Relaxed structures from a DFT study of these cases:
- a Si dangling bond (backed by two Si and one Ge, a model of the Pb1 centre) with added NH2 near the interface of SiO2 on Si0.75Ge0.25(001) strained to Si
- a Si dangling bond (backed by two Si and one Ge, a model of the Pb1 centre) near the interface of SiO2 on Si0.75Ge0.25(001) strained to Si

They can include metastable forms and reference structures, such as a clean host or a free molecule. Learned potentials proposed many of the starting structures, and made any amorphous part.

A periodic cell (Ge20H7NO69Si113), relaxed in r2SCAN:
210
Lattice="10.8886 0 0 0 10.8886 0 0.5327 0.1803 30.2467" pbc="T T T"
O 2.827 8.201 0.144
O 8.34 2.711 0.244
Si 4.417 4.121 0.633
Si 1.667 7.107 0.588
Si 3.951 9.322 0.618
Si 1.295 1.288 0.706
Si 9.157 9.108 0.741
Si 7.263 1.568 0.76
Si 9.452 3.784 0.832
Si 7.465 7.383 0.754
Si 2.822 5.419 1.839
Si 5.592 8.207 1.936
Si 2.84 0.043 1.96
Si 5.695 2.774 2.049
Si 8.331 5.528 1.963
Si 0.108 8.206 1.962
Si 8.304 10.853 2.092
Si 0.057 2.613 2.173
Si 4.226 1.407 3.318
Si 1.511 4.075 3.313
Si 4.213 6.779 3.253
Si 1.483 9.558 3.335
Si 7.011 4.154 3.394
Si 9.711 6.809 3.371
Si 6.862 9.554 3.403
Si 9.624 1.282 3.516
Si 2.879 8.175 4.648
Si 2.886 2.762 4.704
Ge 5.542 5.449 4.739
Si 8.306 8.189 4.705
Si 8.32 2.759 4.777
Ge 0.148 5.412 4.756
Ge 0.136 10.822 4.835
Ge 5.517 10.913 4.784
Ge 1.531 1.396 6.145
Ge 1.543 6.837 6.125
Ge 6.952 6.842 6.14
Si 4.162 9.502 6.136
Ge 6.938 1.413 6.172
Si 4.198 4.08 6.151
Si 9.67 4.061 6.177
Si 9.618 9.48 6.185
Si 5.554 2.759 7.547
Si 2.874 5.447 7.535
Si 8.308 5.433 7.519
Si 5.549 8.194 7.523
Si 11.009 8.155 7.528
Si 2.853 10.875 7.531
Si 8.298 10.887 7.541
Si 0.133 2.721 7.551
Si 4.194 1.382 8.873
Si 9.644 1.368 8.914
Si 1.517 4.066 8.886
Si 6.953 4.086 8.898
Si 4.209 6.83 8.905
Si 9.654 6.795 8.881
Si 1.482 9.515 8.885
Si 6.92 9.537 8.89
Si 8.294 8.167 10.222
Si 2.884 2.739 10.268
Si 8.305 2.747 10.287
Ge 5.573 5.439 10.292
Ge 11.002 5.396 10.262
Si 2.853 8.198 10.271
Ge 5.534 10.911 10.274
Ge 10.995 10.853 10.298
Ge 1.532 1.37 11.676
Ge 6.908 1.415 11.706
Si 4.219 4.066 11.694
Si 9.652 4.066 11.704
Ge 1.514 6.779 11.66
Ge 6.974 6.835 11.699
Si 9.594 9.47 11.657
Si 4.168 9.565 11.68
Si 11.039 2.722 13.043
Si 10.925 8.067 12.997
Si 5.557 8.24 13.005
Si 8.245 10.839 13.012
Si 2.908 5.432 13.069
Si 8.325 5.43 13.1
Si 2.853 10.896 13.127
Si 5.543 2.778 13.154
Si 9.625 1.316 14.288
Si 1.404 9.404 14.281
Si 1.548 4.053 14.407
Si 4.256 6.893 14.377
Si 6.881 9.538 14.435
Si 4.189 1.412 14.542
Si 6.963 4.14 14.509
Si 9.64 6.779 14.518
Si 10.917 10.729 15.573
Si 8.372 2.686 15.725
Si 2.781 8.161 15.7
Ge 11.068 5.365 15.843
Ge 5.75 5.742 15.848
Si 8.276 8.231 15.809
Si 3.038 2.969 15.913
Ge 5.565 10.917 15.915
O 1.205 0.728 16.301
Si 10.156 3.508 17.02
Si 7.287 1.181 17.144
Si 4.181 4.603 17.08
Si 1.787 6.568 17.114
Si 3.924 9.621 17.099
Si 9.419 9.783 17.094
Si 0.886 1.883 17.4
O 2.362 2.573 17.412
Ge 6.901 7.217 17.473
O 8.368 10.932 17.643
O 3.002 5.605 17.651
H 3.015 10.539 17.834
O 4.955 3.952 18.358
O 1.068 7.211 18.43
O 10.009 9.032 18.434
O 6.813 2.043 18.452
Si 5.309 8.575 18.603
N 10.101 3.779 18.719
O 0.436 1.113 18.758
Si 6.285 3.432 19.099
O 7.471 4.546 19.107
H 10.228 4.705 19.093
O 9.529 6.503 19.172
Si 10.618 7.72 19.168
H 9.454 3.257 19.291
Si 7.942 6.094 19.359
O 5.926 9.862 19.438
O 4.753 7.537 19.761
Si 11.012 1.187 20.338
O 5.875 3.136 20.617
O 9.405 1.149 20.678
O 11.039 8.123 20.675
O 0.749 2.53 20.939
Si 5.666 10.413 20.944
O 4.691 0.805 21.028
O 7.732 6.355 20.963
O 0.765 10.731 20.989
O 3.309 2.991 21.269
Si 4.564 7.678 21.37
Si 4.761 2.357 21.485
O 7.089 10.88 21.525
O 1.603 4.948 21.641
Si 10.969 9.419 21.642
O 3.041 7.268 21.728
Si 8.638 0.263 21.818
Si 1.825 3.329 21.819
O 4.952 9.207 21.773
O 9.397 9.725 21.91
O 5.518 6.681 22.203
Si 7.019 6.133 22.409
Si 2.348 6.059 22.555
O 7.019 4.573 22.871
O 5.271 2.528 23.014
O 0.825 9.127 23.035
O 8.74 1.023 23.234
O 1.575 2.825 23.33
O 3.503 5.242 23.342
O 7.707 6.994 23.597
O 1.362 6.658 23.68
Si 6.247 3.521 23.845
H 2.011 3.263 24.069
Si 0.685 8.026 24.205
O 10.036 7.714 24.487
Si 8.126 1.229 24.708
O 7.254 2.593 24.703
O 5.373 4.383 24.901
Si 3.95 5.135 24.882
Si 8.587 7.222 24.937
O 7.228 10.816 25.122
O 4.071 6.598 25.545
O 1.367 8.571 25.546
O 2.779 4.228 25.553
O 9.372 1.435 25.718
O 8.701 5.813 25.745
O 7.985 8.384 25.902
O 5.467 8.849 25.933
H 2.815 10.588 26.049
Si 6.912 9.578 26.135
O 0.781 2.712 26.384
Si 4.575 7.682 26.641
Si 2.157 9.431 26.664
Si 2.057 3.585 26.848
Si 10.181 2.241 26.855
O 9.364 3.606 27.198
Si 8.976 5.185 27.215
O 3.286 8.422 27.288
O 3.132 2.627 27.574
O 6.949 10.21 27.633
O 5.298 4.171 27.651
O 5.437 6.851 27.745
O 1.653 4.798 27.825
O 1.115 9.962 27.785
O 10.198 6.03 27.897
O 5.389 1.463 27.966
O 10.369 1.196 28.086
O 7.622 5.354 28.075
Si 4.584 2.834 28.249
Si 6.037 5.46 28.329
Si 6.172 0.247 28.711
Si 0.589 5.548 28.778
Si 11.038 10.779 28.795
O 9.927 9.761 29.408
O 1.379 6.76 29.501
O 5.122 10.202 29.523
H 7.716 7.332 29.565
O 7.236 0.946 29.698
O 4.435 3.128 29.837
O 10.919 4.478 29.843
O 5.767 5.386 29.933
H 2.353 2.421 29.972
O 0.972 0.359 30.1

A periodic cell (Ge20H7NO69Si113), relaxed in r2SCAN:
210
Lattice="10.8886 0 0 0 10.8886 0 0.5327 0.1803 30.2467" pbc="T T T"
O 2.816 8.207 0.144
O 8.329 2.718 0.242
Si 4.408 4.129 0.63
Si 1.656 7.113 0.588
Si 3.94 9.328 0.618
Si 1.285 1.295 0.705
Si 9.147 9.116 0.741
Si 7.252 1.575 0.757
Si 9.442 3.79 0.831
Si 7.456 7.39 0.754
Si 2.812 5.425 1.839
Si 5.582 8.213 1.936
Si 2.829 0.05 1.96
Si 5.686 2.782 2.047
Si 8.322 5.535 1.963
Si 0.098 8.214 1.962
Si 8.292 10.861 2.091
Si 0.046 2.618 2.173
Si 4.216 1.415 3.317
Si 1.501 4.081 3.313
Si 4.203 6.786 3.254
Si 1.473 9.565 3.337
Si 7.001 4.162 3.395
Si 9.701 6.816 3.372
Si 6.851 9.561 3.403
Si 9.613 1.289 3.517
Si 2.87 8.182 4.65
Si 2.876 2.769 4.704
Ge 5.532 5.456 4.739
Si 8.296 8.197 4.706
Ge 5.507 0.033 4.784
Si 8.311 2.767 4.779
Ge 0.139 5.42 4.756
Ge 0.125 10.829 4.836
Ge 1.521 1.403 6.146
Ge 1.533 6.844 6.126
Ge 6.943 6.85 6.141
Si 4.152 9.511 6.137
Ge 6.928 1.421 6.174
Si 4.188 4.087 6.152
Si 9.662 4.07 6.18
Si 9.608 9.487 6.187
Si 5.544 2.767 7.549
Si 8.299 5.441 7.521
Si 2.865 5.454 7.537
Si 5.54 8.203 7.525
Si 11 8.162 7.53
Si 2.843 10.883 7.532
Si 8.289 10.895 7.543
Si 11.016 2.731 7.553
Si 4.183 1.39 8.876
Si 9.636 1.378 8.914
Si 1.511 4.074 8.892
Si 6.943 4.095 8.9
Si 4.2 6.838 8.906
Si 9.645 6.804 8.885
Si 1.472 9.523 8.887
Si 6.911 9.545 8.893
Si 8.286 8.175 10.226
Si 2.88 2.748 10.276
Si 8.298 2.757 10.287
Ge 5.563 5.448 10.295
Ge 10.994 5.404 10.266
Si 2.844 8.205 10.273
Ge 5.524 10.919 10.275
Ge 10.986 10.864 10.298
Ge 1.523 1.38 11.679
Ge 6.9 1.426 11.703
Si 4.216 4.076 11.707
Si 9.643 4.075 11.708
Ge 1.507 6.786 11.665
Ge 6.965 6.842 11.703
Si 9.586 9.483 11.658
Si 4.157 9.572 11.681
Si 11.028 2.729 13.048
Si 10.918 8.081 12.996
Si 5.545 8.247 13.007
Si 8.229 10.849 13.011
Si 2.895 5.436 13.08
Si 8.319 5.442 13.106
Si 2.844 10.906 13.128
Si 5.552 2.791 13.164
Si 9.611 1.322 14.289
Si 1.396 9.414 14.283
Si 1.528 4.061 14.419
Si 4.248 6.898 14.381
Si 6.867 9.55 14.436
Si 4.189 1.422 14.535
Si 6.977 4.149 14.533
Si 9.633 6.797 14.516
Si 10.901 10.737 15.572
Si 2.772 8.169 15.7
Si 8.385 2.684 15.759
Si 8.268 8.249 15.804
Si 3.039 2.975 15.904
Ge 11.038 5.373 15.852
Ge 5.747 5.754 15.858
Ge 5.556 10.929 15.919
O 1.187 0.766 16.265
Si 10.155 3.511 17.075
Si 4.161 4.617 17.072
Si 1.763 6.581 17.106
Si 3.911 9.632 17.097
Si 9.407 9.793 17.104
Si 7.275 1.187 17.162
Si 0.912 1.885 17.405
O 2.399 2.551 17.413
Ge 6.895 7.237 17.473
O 2.973 5.608 17.64
O 8.352 10.936 17.661
H 2.996 10.548 17.828
O 4.911 3.961 18.361
O 1.056 7.219 18.43
O 9.988 9.024 18.435
O 6.779 2.059 18.456
Si 5.294 8.585 18.602
O 0.476 1.087 18.75
N 9.962 3.652 18.778
Si 6.235 3.439 19.104
O 7.412 4.571 19.116
H 9.064 3.742 19.216
O 9.52 6.49 19.174
Si 10.6 7.711 19.17
H 10.666 4.153 19.301
Si 7.933 6.117 19.362
O 5.908 9.868 19.445
O 4.737 7.538 19.752
Si 10.964 1.202 20.312
O 5.827 3.142 20.622
O 9.365 1.133 20.663
O 11.024 8.133 20.672
O 0.708 2.553 20.911
O 4.668 0.799 21.039
O 7.717 6.368 20.967
Si 5.644 10.408 20.954
O 0.726 10.758 20.994
O 3.269 2.968 21.291
Si 4.542 7.671 21.362
Si 4.729 2.35 21.497
O 7.063 10.87 21.544
O 1.577 4.943 21.63
Si 10.949 9.432 21.638
O 3.018 7.259 21.713
Si 8.616 0.257 21.818
Si 1.783 3.323 21.822
O 4.926 9.198 21.773
O 9.375 9.719 21.917
O 5.493 6.67 22.193
Si 6.997 6.133 22.407
Si 2.321 6.057 22.545
O 7.002 4.571 22.861
O 5.248 2.528 23.02
O 0.814 9.137 23.027
O 8.725 1.028 23.229
O 1.504 2.827 23.33
O 3.473 5.237 23.335
O 7.671 6.993 23.604
O 1.335 6.66 23.666
Si 6.23 3.524 23.842
H 1.952 3.25 24.07
Si 0.662 8.031 24.191
O 10.008 7.723 24.46
Si 8.112 1.234 24.703
O 7.238 2.599 24.7
O 5.357 4.394 24.892
Si 3.929 5.139 24.874
Si 8.568 7.228 24.931
O 7.214 10.822 25.121
O 4.051 6.605 25.531
O 1.335 8.563 25.542
O 2.764 4.229 25.551
O 9.358 1.444 25.714
O 8.697 5.822 25.741
O 7.971 8.389 25.9
O 5.453 8.854 25.928
H 2.785 10.585 26.024
Si 6.897 9.584 26.132
O 0.767 2.719 26.384
Si 4.556 7.686 26.63
Si 2.132 9.431 26.65
Si 2.043 3.591 26.849
Si 10.165 2.248 26.852
O 9.35 3.614 27.197
Si 8.963 5.194 27.212
O 3.265 8.427 27.275
O 3.117 2.634 27.577
O 5.285 4.174 27.646
O 6.933 10.214 27.631
O 5.415 6.853 27.735
O 1.64 4.808 27.822
O 1.097 9.969 27.775
O 10.183 6.037 27.9
O 5.374 1.467 27.964
O 10.353 1.202 28.083
O 7.606 5.366 28.066
Si 4.571 2.839 28.248
Si 6.021 5.466 28.321
Si 6.159 0.253 28.71
Si 0.576 5.555 28.778
Si 11.026 10.786 28.79
O 9.918 9.769 29.408
O 1.367 6.766 29.501
O 5.111 10.208 29.523
H 7.706 7.338 29.565
O 7.224 0.953 29.696
O 4.427 3.134 29.836
O 10.909 4.482 29.843
O 5.753 5.394 29.926
H 2.346 2.434 29.978
O 0.967 0.368 30.09

A periodic cell (Ge20H7NO69Si113), relaxed in r2SCAN:
210
Lattice="10.8886 0 0 0 10.8886 0 0.5327 0.1803 30.2467" pbc="T T T"
O 2.83 8.202 0.145
O 8.336 2.707 0.239
Si 4.435 4.09 0.619
Si 1.679 7.098 0.585
Si 3.961 9.318 0.614
Si 1.3 1.287 0.707
Si 7.272 1.547 0.747
Si 9.446 3.78 0.833
Si 7.463 7.38 0.76
Si 9.162 9.095 0.753
Si 2.837 5.409 1.825
Si 5.592 8.209 1.944
Si 2.85 0.049 1.956
Si 5.702 2.755 2.046
Si 8.327 5.527 1.967
Si 0.116 8.198 1.964
Si 8.311 10.85 2.095
Si 0.054 2.614 2.172
Si 4.221 1.414 3.323
Si 1.506 4.087 3.306
Si 4.207 6.783 3.253
Si 1.48 9.57 3.331
Si 7 4.158 3.392
Si 9.703 6.816 3.374
Si 6.856 9.566 3.406
Si 9.617 1.294 3.52
Si 2.873 8.189 4.647
Si 2.876 2.779 4.702
Ge 5.534 5.459 4.74
Si 8.3 8.205 4.707
Ge 5.511 0.038 4.789
Si 8.312 2.775 4.782
Ge 0.143 5.427 4.758
Ge 0.131 10.838 4.835
Ge 1.512 1.425 6.147
Ge 1.527 6.865 6.126
Ge 6.938 6.865 6.14
Si 4.148 9.524 6.139
Ge 6.92 1.439 6.177
Si 4.178 4.104 6.154
Si 9.654 4.09 6.182
Si 9.605 9.507 6.187
Si 2.857 5.48 7.539
Si 8.292 5.466 7.527
Si 5.537 8.222 7.526
Si 10.995 8.187 7.531
Si 2.835 10.905 7.529
Si 8.283 10.918 7.544
Si 5.531 2.786 7.551
Si 11.006 2.758 7.558
Si 4.162 1.417 8.878
Si 9.617 1.413 8.916
Si 1.493 4.115 8.897
Si 6.92 4.125 8.9
Si 9.634 6.84 8.888
Si 4.189 6.868 8.908
Si 1.461 9.557 8.889
Si 6.902 9.573 8.895
Si 8.281 8.216 10.234
Si 2.856 2.786 10.275
Si 8.269 2.791 10.289
Ge 5.545 5.48 10.302
Ge 10.982 5.455 10.279
Si 2.837 8.244 10.272
Ge 5.504 10.945 10.273
Ge 10.973 10.908 10.296
Ge 1.49 1.435 11.685
Ge 6.855 1.467 11.703
Si 4.177 4.118 11.711
Si 9.605 4.129 11.699
Ge 1.494 6.854 11.676
Ge 6.952 6.882 11.698
Si 9.572 9.544 11.666
Si 4.143 9.606 11.694
Si 10.972 2.787 13.043
Si 10.927 8.175 13.014
Si 5.537 8.273 13.013
Si 8.187 10.9 13.009
Si 2.826 0.078 13.121
Si 2.865 5.49 13.09
Si 8.296 5.492 13.116
Si 5.505 2.834 13.168
Si 9.54 1.401 14.288
Si 1.391 9.525 14.327
Si 1.452 4.132 14.413
Si 4.257 6.913 14.394
Si 6.861 9.577 14.438
Si 6.917 4.203 14.525
Si 9.616 6.889 14.495
Si 4.13 1.48 14.553
Si 10.842 10.856 15.576
Si 2.808 8.239 15.668
Si 8.297 2.761 15.79
Si 8.266 8.286 15.826
Si 2.929 3.046 15.895
Ge 11.026 5.52 15.868
Ge 5.741 5.774 15.916
Ge 5.534 10.969 15.877
O 0.965 1.035 16.307
Si 9.983 3.773 17.097
Si 4.096 4.636 17.075
Si 1.8 6.708 17.103
Si 4.033 9.583 17.104
Si 9.392 9.872 17.099
Si 7.195 1.214 17.171
O 2.237 2.749 17.423
Si 0.746 2.119 17.485
Ge 7.118 7.065 17.517
O 8.315 0.111 17.647
O 2.957 5.686 17.64
H 3.13 10.459 17.909
O 4.68 3.808 18.345
O 1.155 7.442 18.396
O 10.08 9.236 18.442
O 6.621 1.98 18.49
Si 5.486 8.501 18.564
O 11.216 1.302 18.817
N 9.532 4.277 18.859
Si 6.021 3.364 19.114
O 7.098 4.532 19.055
O 9.648 6.737 19.212
Si 10.707 7.923 19.17
H 9.153 3.443 19.314
H 10.413 4.481 19.335
Si 8.303 5.704 19.288
O 5.996 9.826 19.428
O 4.825 7.493 19.682
Si 10.933 1.348 20.403
O 5.615 3.057 20.634
O 11.218 8.358 20.645
O 9.335 1.266 20.716
O 0.581 2.785 20.89
O 8.095 5.874 20.943
Si 5.715 10.341 20.945
O 4.63 0.645 21.092
O 0.761 10.973 21.116
Si 4.763 7.558 21.299
O 3.128 2.74 21.483
O 7.085 10.94 21.527
Si 4.635 2.197 21.572
O 1.722 5.018 21.563
O 3.236 7.251 21.728
Si 11.021 9.578 21.674
Si 8.622 0.316 21.84
O 5.189 9.052 21.78
Si 1.712 3.409 21.864
O 9.424 9.8 21.874
O 5.745 6.468 21.959
Si 7.209 5.865 22.298
Si 2.451 6.098 22.526
O 7.063 4.353 22.882
O 5.233 2.387 23.069
O 0.829 9.242 23.082
O 8.745 1.032 23.273
O 3.537 5.221 23.345
O 1.232 3.057 23.361
O 7.816 6.792 23.498
O 1.435 6.742 23.594
Si 6.226 3.387 23.878
H 1.753 3.352 24.116
Si 0.707 8.059 24.178
O 10.064 7.687 24.433
Si 8.133 1.167 24.756
O 7.194 2.48 24.799
O 5.367 4.306 24.899
Si 3.961 5.084 24.888
Si 8.629 7.12 24.858
O 7.278 10.715 25.121
O 2.763 4.201 25.547
O 4.092 6.54 25.559
O 1.362 8.549 25.555
O 8.784 5.738 25.706
O 9.384 1.387 25.757
O 7.957 8.257 25.818
O 5.464 8.803 25.948
Si 6.934 9.483 26.124
H 2.838 10.545 26.068
O 0.804 2.67 26.403
Si 4.578 7.632 26.654
Si 2.166 9.392 26.676
Si 10.201 2.206 26.878
Si 2.082 3.545 26.86
O 9.389 3.572 27.22
Si 9.018 5.155 27.197
O 3.281 8.365 27.294
O 3.182 2.59 27.551
O 5.355 4.126 27.645
O 6.985 10.131 27.625
O 5.442 6.811 27.762
O 1.132 9.933 27.802
O 5.434 1.417 27.95
O 1.689 4.745 27.859
O 10.242 6.003 27.873
O 7.659 5.361 28.043
O 10.394 1.172 28.116
Si 4.631 2.791 28.235
Si 6.076 5.426 28.322
Si 6.212 0.194 28.692
Si 0.615 5.526 28.779
Si 11.059 10.75 28.813
O 9.94 9.739 29.42
O 1.399 6.745 29.494
O 5.148 10.172 29.512
H 7.711 7.334 29.571
O 7.27 0.904 29.684
O 4.461 3.093 29.821
O 10.917 4.48 29.852
O 5.813 5.34 29.928
H 2.342 2.419 29.96
O 0.993 0.33 30.119

A periodic cell (Ge20H7NO69Si113), relaxed in r2SCAN:
210
Lattice="10.8886 0 0 0 10.8886 0 0.5327 0.1803 30.2467" pbc="T T T"
O 2.834 8.197 0.143
O 8.339 2.703 0.236
Si 4.438 4.085 0.617
Si 1.682 7.094 0.582
Si 3.964 9.313 0.611
Si 1.303 1.282 0.705
Si 7.276 1.543 0.745
Si 9.449 3.776 0.831
Si 7.466 7.376 0.757
Si 9.166 9.091 0.751
Si 2.84 5.405 1.823
Si 5.595 8.204 1.941
Si 2.853 0.043 1.953
Si 5.705 2.75 2.044
Si 8.33 5.522 1.964
Si 0.119 8.193 1.962
Si 8.314 10.845 2.093
Si 0.057 2.609 2.17
Si 4.224 1.409 3.321
Si 1.509 4.082 3.304
Si 4.21 6.778 3.25
Si 1.484 9.565 3.329
Si 7.003 4.153 3.39
Si 9.707 6.811 3.371
Si 6.86 9.561 3.403
Si 9.62 1.289 3.518
Si 2.876 8.184 4.645
Si 2.879 2.774 4.7
Ge 5.537 5.454 4.738
Si 8.303 8.2 4.705
Ge 5.514 0.034 4.787
Si 8.315 2.771 4.779
Ge 0.146 5.422 4.755
Ge 0.134 10.833 4.832
Ge 1.515 1.42 6.145
Ge 1.531 6.86 6.124
Ge 6.941 6.86 6.138
Si 4.151 9.52 6.136
Ge 6.923 1.434 6.174
Si 4.181 4.099 6.151
Si 9.657 4.085 6.18
Si 9.608 9.502 6.184
Si 5.534 2.781 7.548
Si 2.861 5.475 7.536
Si 8.295 5.46 7.525
Si 5.54 8.217 7.524
Si 10.998 8.183 7.529
Si 2.838 10.9 7.527
Si 8.286 10.913 7.541
Si 11.009 2.753 7.556
Si 4.165 1.412 8.876
Si 9.62 1.407 8.914
Si 1.496 4.11 8.894
Si 6.924 4.119 8.898
Si 9.637 6.835 8.885
Si 4.193 6.862 8.906
Si 1.464 9.552 8.887
Si 6.905 9.568 8.892
Si 8.284 8.211 10.231
Si 2.859 2.781 10.273
Si 8.272 2.785 10.287
Ge 10.985 5.45 10.276
Ge 5.548 5.475 10.299
Si 2.841 8.238 10.27
Ge 5.507 10.94 10.27
Ge 10.976 10.902 10.294
Ge 1.494 1.429 11.682
Ge 6.858 1.461 11.7
Si 4.18 4.113 11.708
Si 9.609 4.124 11.696
Ge 1.497 6.848 11.674
Ge 6.955 6.876 11.696
Si 9.576 9.538 11.664
Si 4.147 9.601 11.691
Si 10.976 2.782 13.04
Si 10.93 8.169 13.012
Si 5.541 8.267 13.011
Si 8.191 10.894 13.007
Si 2.869 5.484 13.088
Si 8.3 5.486 13.114
Si 2.83 10.961 13.118
Si 5.508 2.828 13.166
Si 9.544 1.396 14.285
Si 1.395 9.519 14.324
Si 1.456 4.126 14.411
Si 4.261 6.908 14.391
Si 6.866 9.571 14.437
Si 6.921 4.197 14.522
Si 9.62 6.883 14.492
Si 4.133 1.474 14.551
Si 10.845 10.85 15.572
Si 2.811 8.234 15.666
Si 8.301 2.756 15.787
Si 8.27 8.278 15.825
Si 2.933 3.039 15.892
Ge 11.03 5.513 15.865
Ge 5.744 5.767 15.912
Ge 5.538 10.963 15.874
O 0.969 1.027 16.306
Si 9.987 3.765 17.095
Si 4.1 4.629 17.072
Si 1.804 6.701 17.1
Si 4.037 9.578 17.101
Si 9.396 9.865 17.097
Si 7.199 1.207 17.168
O 2.241 2.742 17.421
Si 0.749 2.111 17.482
Ge 7.121 7.057 17.515
O 2.962 5.68 17.636
O 8.319 10.992 17.644
H 3.134 10.455 17.905
O 4.686 3.803 18.342
O 1.159 7.432 18.394
O 10.087 9.23 18.439
O 6.626 1.973 18.487
Si 5.488 8.494 18.561
O 0.331 1.295 18.815
N 9.537 4.272 18.857
Si 6.026 3.356 19.112
O 7.104 4.522 19.057
O 9.65 6.732 19.207
Si 10.711 7.917 19.167
H 9.161 3.437 19.314
H 10.419 4.478 19.331
Si 8.306 5.698 19.287
O 6 9.817 19.427
O 4.825 7.486 19.678
Si 10.937 1.338 20.4
O 5.618 3.046 20.631
O 11.222 8.349 20.644
O 9.338 1.255 20.714
O 0.584 2.774 20.89
O 8.1 5.87 20.942
Si 5.719 10.331 20.944
O 4.634 0.635 21.091
O 0.766 10.964 21.113
Si 4.763 7.548 21.295
O 3.132 2.731 21.48
O 7.089 10.928 21.528
Si 4.638 2.188 21.57
O 1.723 5.007 21.563
O 3.237 7.241 21.725
Si 11.026 9.568 21.673
Si 8.626 0.306 21.839
O 5.191 9.042 21.778
Si 1.715 3.398 21.863
O 9.429 9.791 21.874
O 5.745 6.458 21.952
Si 7.211 5.858 22.294
Si 2.453 6.088 22.525
O 7.066 4.344 22.877
O 5.236 2.38 23.067
O 0.836 9.232 23.08
O 8.75 1.025 23.271
O 3.54 5.212 23.344
O 1.237 3.045 23.361
O 7.812 6.785 23.498
O 1.439 6.733 23.593
Si 6.229 3.38 23.874
H 1.757 3.342 24.115
Si 0.708 8.05 24.176
O 10.063 7.679 24.422
Si 8.137 1.16 24.754
O 7.198 2.473 24.795
O 5.372 4.3 24.896
Si 3.966 5.077 24.886
Si 8.631 7.114 24.854
O 7.282 10.709 25.119
O 2.769 4.195 25.546
O 4.097 6.534 25.556
O 1.357 8.537 25.557
O 8.789 5.732 25.703
O 9.387 1.381 25.754
O 7.962 8.251 25.816
O 5.469 8.797 25.947
Si 6.939 9.477 26.123
H 2.836 10.534 26.054
O 0.807 2.664 26.401
Si 4.581 7.626 26.651
Si 2.166 9.384 26.671
Si 10.204 2.201 26.876
Si 2.086 3.539 26.858
O 9.393 3.566 27.218
Si 9.021 5.15 27.195
O 3.284 8.359 27.288
O 3.184 2.583 27.551
O 5.357 4.12 27.643
O 6.989 10.125 27.623
O 5.443 6.805 27.76
O 1.137 9.929 27.799
O 5.437 1.411 27.947
O 1.692 4.74 27.856
O 10.244 5.998 27.872
O 7.661 5.356 28.039
O 10.397 1.167 28.114
Si 4.634 2.785 28.233
Si 6.078 5.419 28.32
Si 6.216 0.189 28.69
Si 0.618 5.52 28.777
Si 11.063 10.745 28.811
O 9.945 9.734 29.417
O 1.402 6.741 29.492
O 5.152 10.166 29.51
H 7.713 7.33 29.567
O 7.274 0.899 29.682
O 4.465 3.086 29.82
O 10.921 4.474 29.85
O 5.816 5.333 29.925
H 2.346 2.414 29.959
O 0.997 0.326 30.116
